First-principles data

ordered VTa0.5Nb0.5C2 [#47]; DFT-PBEsol (remark: without LO-TO splitting); highest zone-center phonon 765 cm-1
InAl2As3 [#31]; DFT-PBEsol; bulk modulus 66 GPa
Ag2HgGaF6 [C2/m]; DFT (LDA); density of states within about 0.2 eV of the Fermi level 0.231 states/eV per atom
LaYO3 [P-3m1], +2% uniaxial strain along [0001]; DFT (LDA); calculated smallest direct gap 3.920 eV
SnHfO4 [Pmmm]; DFT-r2SCAN; lowest optical phonon at the zone centre (negative if imaginary) 64.48 cm⁻¹
ordered Rb2Se0.5Te0.5 [#166]; RS-DDH; calculated band gap 3.58 eV
zirconium mononitride (ZrN) [#189]; DFT-HSE06 (remark: doubtful: it includes the strain energy of another functional's geometry); formation energy -1.51 eV/atom [expt.: ZrN (Fm-3m): formation enthalpy = -365.5 kJ/mol (298 K)]
ScBiO3 [C2/m]; DFT-HSE06; calculated smallest direct gap 4.127 eV
PdPtIn2 [Fm-3m]; DFT-r2SCAN; density of states within about 0.2 eV of the Fermi level 0.314 states/eV per atom; mean Fermi velocity 11.16 10⁵ m/s
MgLu2HfO6 [R-3]; DFT-r2SCAN (remark: without LO-TO splitting); highest zone-center phonon 693 cm-1
ordered Cs0.5Na0.5AgSe [#164]; SCAN; calculated band gap 0.47 eV
Ba4Hg [#87]; DFT-HSE06; volume 53.6 Å³/atom
ZnPbSn2P3Sb [#1]; SOGGA11-X; calculated band gap 1.84 eV
Ga2Al5P4Sb3 [#160], (11-20) plane strained biaxially by +3%; DFT-HSE06; calculated smallest direct gap 0.212 eV; energy relative to the unstrained cell 20.13 meV/atom; mean in-plane stress, positive in tension 4.347 GPa
TaIr [#63]; PET-OMat-S (machine-learned potential); lowest optical phonon at the zone centre (negative if imaginary) 93.02 cm⁻¹
ScPd5Sb [#123]; SevenNet-l3i5 (machine-learned potential); lowest optical phonon at the zone centre (negative if imaginary) 85.73 cm⁻¹
ordered Zn0.5Hg0.5PbO3 [#146]; MACE-MPA-0 (machine-learned potential); volume 13.8 Å³/atom
ordered Fe2Ga2Si0.5Ge0.5 [#12]; DFT-r2SCAN (remark: not the ground state); density 6.990 g/cm³; mean distance to the nearest neighbour 2.409 Å; lattice constant a 12.17 Å; lattice constant b 4.091 Å; lattice constant c 7.054 Å; β of the conventional cell 125.3 °
RbAu2PTe4 [#23]; r2SCAN-L; electron effective mass 0.69 m_e
Pt4ZnGe2 [P4/mmm]; r2SCAN+SOC; density of states within about 0.2 eV of the Fermi level 0.291 states/eV per atom
Mn3ZnS2Te2 [R3m]; PET-OMat-S (machine-learned potential) (remark: not the ground state); formation energy -0.36 eV/atom
TiPtAuCu [#119]; EAM (force field) (remark: without LO-TO splitting); highest zone-center phonon 254 cm-1
aluminium arsenate (AlAsO4) [#109]; DFT-r2SCAN; lowest optical phonon at the zone centre (negative if imaginary) 179.0 cm⁻¹; mean lattice thermal conductivity at 300 K 27.93 W/(m K); lattice thermal conductivity across the c axis at 300 K 26.34 W/(m K); lattice thermal conductivity along the c axis at 300 K 31.11 W/(m K); mean lattice thermal conductivity at 300 K with a single isotope of each element 27.96 W/(m K)
Ca2ScTaO6 [#87]; DFT-PBEsol (remark: doubtful); static dielectric constant 180.6